{"formula": "SnAsSe", "sg": "Pnna", "case": "on the lattice of GeAsSe", "xc": "rev-vdW-DF2", "remark": "doubtful", "average electron effective mass [m0]": 0.25}
{"formula": "Cu2Sb-type MnAlGe", "case": "-0.75% biaxial strain in the (001) plane", "xc": "hybrid DFT (HSE06)", "N(E) within ~0.2 eV of EF [states/eV per atom]": 0.329, "near-EF spin polarization [%]": -26.36, "maximum atom-resolved spin moment [μB]": 3.309, "experiment": "unstrained MnAlGe (Cu2Sb type, P4/nmm): ordered moment = 1.7 μB (for Mn, M(I) site)"}